compound, case, method, remark, initial-state In 1s binding-energy shift (relative to its element's mean in the defect-free film) [eV], initial-state In 1s binding-energy shift (relative to the same atom without the defect) [eV]
amorphous InGaZnO4 of low density (5.53 g/cm³), "In atom (bonded to 5 O; 3.78 Å from the defect) at an O vacancy (charge +2; the missing O was bonded to 2 Ga and 1 Zn; nearest metals Ga at 1.8 Å, Zn at 2.0 Å, Ga at 2.1 Å, Ga at 3.3 Å and Ga at 3.7 Å)", r2SCAN, "not checked against measurements; a learned potential made the glass; without the cell's charged background, about 0.2 eV higher per unit of positive charge; with the core hole its sign may differ", -0.08, 0.19